Computed values

When Ga<sub>3</sub>Ag<sub>5</sub>Mg<sub>2</sub>(33-1) [C2/c, no. 15] is calculated with r²SCAN, the work function is 4.15 eV. When a neutral O monovacancy in beta-lithium stannate is calculated with HSE06, the change in net spin moment caused by a single vacancy is 0.00 μB.